r2SCAN+rVV10 gives the reaction MoO2Cl2 → MoO2Cl* + Cl* at a full inhibitor layer of trimethoxy(propyl)silane (bound by Si(nPr)(OMe)3 → SiC6H15O3* + ½ H2; 1.8 per nm²), less one molecule per cell, on Pt (111), bare (1.67 nm² cell) (remark: an unconfirmed saddle) a QTAIM charge of the reacting Mo atom at the transition state of 2.21 e and a QTAIM charge of the reacting Cl atom at the transition state of -0.43 e. PBEsol predicts that nitrogen displaced off-center from the aluminum lattice site in Ru2Al3 (space group I4/mmm) (the 2a Al site) (remark: not checked against measurements; it's magnetic in only some functionals) has an E_f − E_f,min for N sites, Ru-rich limit bounded by zero native defect formation energy of 2.36 eV, an E_f − E_f,min for N sites, Al-rich limit bounded by zero native defect formation energy of 3.82 eV and a relative formation energy of N (most stable site = 0) at chemical potentials midway between the two limits of 3.09 eV. HSE06 on r2SCAN geometries gives an O atom (bonded to 1 In and 3 Zn at 1.90 to 2.17 Å) in amorphous In-Ga-Zn oxide (In:Ga:Zn = 5:1:6) (defect-free, quenched sample 4) (remark: such values missed their lab check; a learned potential made the glass) a ¹⁷O NMR quadrupolar coupling parameter C_Q of 2.02 MHz. CCSD(T)//ωB97X-D3(BJ) predicts that the gas-phase dissociative electron attachment e⁻ + CuCl(N2) → CuCl⁻ + N2 (remark: not checked against measurements) has a 0 K thermochemical threshold energy of -0.12 eV. scalar-relativistic PBE0 gives an isolated neutral Si–Hg atom pair (lowest electronic state found, relative to the separate atoms) (remark: not checked against measurements) a two-body interaction energy at 1.2 Å separation of 54.53 eV, a two-body interaction energy at 1.3 Å separation of 35.44 eV, a two-body interaction energy at 1.4 Å separation of 23.09 eV, a two-body interaction energy at 1.5 Å separation of 14.95 eV, a two-body interaction energy at 1.6 Å separation of 9.517 eV and a two-body interaction energy at 1.8 Å separation of 3.443 eV. r2SCAN + one-dimensional multiphonon theory with HSE06 coupling gives the H-Sb pair (H_i–Sb_Si) in zinc-blende Si0.5Ge0.5 (an ordered alloy, net spin 0 μB at charge +2 and 1 μB at charge +1, in a metastable form at charge +1) (remark: one charge is never the lowest (negative U); the pair isn't bound at some charges; other routes probably dominate; such values missed their lab check badly, and real capture can be far faster) a direct NMP hole capture cross section, 300 K, charge state +1 of 2e-19 cm². HSE06 on r2SCAN geometries gives an H atom (neighbours Ga at 1.58 Å (which has 4 O); nearest O at 2.30 and 2.60 Å) at interstitial H (charge -1; as H on metal; nearest metals Ga at 1.6 Å, In at 2.7 Å, Ga at 2.7 Å, Ga at 2.9 Å and Zn at 2.9 Å) in a-InGaZnO4 (low density, 5.24 g/cc) (remark: such values missed their lab check, which had only other elements; a learned potential made the glass; usually not the lowest form at this charge) an electric quadrupole coupling constant C_Q of the ²H nucleus of 0.067 MHz and an electric field gradient asymmetry parameter of 0.10. RPBE//rev-vdW-DF2 predicts that CH3C(C)CH2(ads) → CH3C(C)CH(ads) + H(ads) on the Ru(0001) surface (remark: not checked against measurements) has a reaction energy relative to isolated adsorbed species, without coadsorbate interactions of -0.22 eV. RPBE//r2SCAN+rVV10 predicts that the reaction BH3(g) → BH2* + H* (dissociative adsorption; BH2 goes to the Sn atom and H to the Ge atom) at the two atoms of one dimer (bare Ge and bare Sn) on otherwise H-covered Ge(001) with a (2×1) reconstruction (2.56 nm² cell) (remark: r2SCAN+rVV10 missed its lab check on barriers) has a surface reaction barrier from the adsorbed reactant, E_act of 0.32 eV, a ΔE_TS with reactants at infinite separation as reference of -0.45 eV and a backward reaction barrier of 0.36 eV. RPBE//rev-vdW-DF2 predicts that the surface dissociation step CH3CNCH* + * → CH2CNCH* + H* on Al/Ir-terminated IrAl(110) (remark: not checked against measurements) has a reaction energy relative to isolated adsorbed species, without coadsorbate interactions of 0.44 eV. RPBE//r2SCAN+rVV10 gives the reaction H(surface) + HCl(g) → Cl(surface) + H2(g) on H-terminated Si(110) surface, one H atop each top Si atom, after Cl substitution of 7.2 H nm⁻² (1.25 nm² cell) (remark: r2SCAN+rVV10 missed its lab check on metals) a mean energy change of the reaction on going from zero to this coverage of -0.39 eV and an interval-averaged reaction energy (coverage from 4.8/nm² to the current coverage) of -0.17 eV. r2SCAN predicts that substitutional Pd on the Ta site in amorphous TaN (mean over sites) (remark: not checked against measurements; a learned potential made the glass; some hops differ from the host atom's; only 2 sites gave a value; sites were chosen for an easy hop of the host's atom) has an E_bind to an adjacent Ta vacancy (> 0 for attraction) of 0.34 eV.